Computed values

- amorphous InGaZnO$_{4}$ with a low mass density of 5.24 g cm⁻³, Zn atom (neighbours O at 1.82, 1.94 and 1.97 Å; nearest metal Ga at 2.67 Å; 1.77 Å from the defect) at an O vacancy (charge +2; the missing O was bonded to 1 Ga and 3 Zn; nearest metals Zn at 1.8 Å, Ga at 2.0 Å, Zn at 2.8 Å, Zn at 2.8 Å and In at 3.5 Å): LAK on r2SCAN geometries (remark: such values missed their lab check; a learned potential made the glass; includes a lasting rearrangement of the glass) nuclear quadrupole coupling constant C_Q of ⁶⁷Zn 49.0 MHz, η$_{Q}$ 0.65